Computed values

Within G0W0@ωB97X-D3(BJ)//ωB97X-D3(BJ), gaseous Ni(allyl)(hfac) (name: (allyl)(hexafluoroacetylacetonato)nickel) (remark: not checked against measurements) is found to have a binding energy of occupied level 31 (counted from the highest, with levels of like energy grouped) of 22.4 eV, a binding energy of occupied level 32 (counted from the highest, with levels of like energy grouped) of 23.7 eV, a binding energy of occupied level 33 (counted from the highest, with levels of like energy grouped) of 24.6 eV, a binding energy of occupied level 34 (counted from the highest, with levels of like energy grouped) of 25.5 eV, a binding energy of occupied level 35 (counted from the highest, with levels of like energy grouped) of 26.2 eV and a binding energy of occupied level 36 (counted from the highest, with levels of like energy grouped) of 32.6 eV.

gaseous Mn(iPr-amd) (name: (N,N'-diisopropylacetamidinato)manganese) was studied in G0W0@ωB97X-D3(BJ)//ωB97X-D3(BJ) (remark: not checked against measurements), where its binding energy of occupied level 31 (counted from the highest, with levels of like energy grouped) equals 20.1 eV, its binding energy of occupied level 32 (counted from the highest, with levels of like energy grouped) equals 22.3 eV, its binding energy of occupied level 33 (counted from the highest, with levels of like energy grouped) equals 23.4 eV, its binding energy of occupied level 34 (counted from the highest, with levels of like energy grouped) equals 23.4 eV, its binding energy of occupied level 35 (counted from the highest, with levels of like energy grouped) equals 24.9 eV and its binding energy of occupied level 36 (counted from the highest, with levels of like energy grouped) equals 26.7 eV.

gaseous Ni(OH)(Me-amd) (name: (N,N'-dimethylacetamidinato)(hydroxo)nickel) was studied in G0W0@ωB97X-D3(BJ)//ωB97X-D3(BJ) (remark: not checked against measurements), where its binding energy of occupied level 31 (counted from the highest, with levels of like energy grouped) equals 16.6 eV, its binding energy of occupied level 32 (counted from the highest, with levels of like energy grouped) equals 17.5 eV, its binding energy of occupied level 33 (counted from the highest, with levels of like energy grouped) equals 21.3 eV, its binding energy of occupied level 34 (counted from the highest, with levels of like energy grouped) equals 23.2 eV, its binding energy of occupied level 35 (counted from the highest, with levels of like energy grouped) equals 23.9 eV and its binding energy of occupied level 36 (counted from the highest, with levels of like energy grouped) equals 26.6 eV.

Within G0W0@ωB97X-D3(BJ)//ωB97X-D3(BJ), gaseous CoCp(CO)(thf) (name: carbonyl(cyclopentadienyl)(tetrahydrofuran)cobalt) (remark: not checked against measurements; a ground state's spin is unsure) is found to have a binding energy of occupied level 31 (counted from the highest, with levels of like energy grouped) of 18.2 eV, a binding energy of occupied level 32 (counted from the highest, with levels of like energy grouped) of 20.4 eV, a binding energy of occupied level 33 (counted from the highest, with levels of like energy grouped) of 20.4 eV, a binding energy of occupied level 34 (counted from the highest, with levels of like energy grouped) of 21.7 eV, a binding energy of occupied level 35 (counted from the highest, with levels of like energy grouped) of 24.4 eV and a binding energy of occupied level 36 (counted from the highest, with levels of like energy grouped) of 25.8 eV.

Within G0W0@ωB97X-D3(BJ)//ωB97X-D3(BJ), gaseous GaMe(hfac) (name: (hexafluoroacetylacetonato)(methyl)gallium) (remark: not checked against measurements) is found to have a binding energy of occupied level 31 (counted from the highest, with levels of like energy grouped) of 27.7 eV, a binding energy of occupied level 32 (counted from the highest, with levels of like energy grouped) of 31.9 eV, a binding energy of occupied level 33 (counted from the highest, with levels of like energy grouped) of 32.3 eV, a binding energy of occupied level 34 (counted from the highest, with levels of like energy grouped) of 37.8 eV and a binding energy of occupied level 35 (counted from the highest, with levels of like energy grouped) of 40.5 eV.